DFT results

DFT-r2SCAN run on LaCr4Se8 in R-3m, spins alternating (10-10) planes finished: crystallographic density Dx = 5.142 g/cm^3, mean NN distance = 2.550 angstrom
rSCAN run on HfTiLiCuSn₄ in Pmm2 finished: density of states within about 0.2 eV of the Fermi energy = 0.525 states/eV per atom
DFT-PBEsol run on CsFeI₂Br in C2/m, two-up, one-down spin sequence finished: maximum local spin moment = 3.190 Bohr magnetons, energy referenced to the calculation started from parallel spins = -2.905 meV per Fe atom
DFT-r2SCAN run on ordered InP₀.₃₇₅Sb₀.₆₂₅ in Cm, Cm-type order, 46% pairs of dissimilar atoms finished: volume = 31.5 A^3/atom